crystal; system; theory; remark; initial-state part of the O 1s shift (relative to O bonded to C in gaseous acetone) [eV]
SiO₂ (amorphous, dried, strained and exposed Si, free OH: 1.4/nm²); O atom (bonded to C, and to Si of the surface) of intact adsorbed acetone, surface coverage 0.69 nm⁻²; r2SCAN ΔSCF on r2SCAN+rVV10 geometries; "not checked against measurements; one small patch, and a learned potential made the glass; the surface is metastable, as it has a lower form; at best metastable, as a reacted form is lower"; 3.60